Computed values

Mg3K4Rb2Si3Te6Se6 (Cmm2) by r2SCAN+rVV10 => bulk modulus 24 GPa
La6Ga2Ge (P-62m) by r2SCAN => bulk modulus 43 GPa
HfTmN2 (R-3m) by r2SCAN => bulk modulus 236 GPa
Fe2C (Pnnm) by r2SCAN => bulk modulus 236 GPa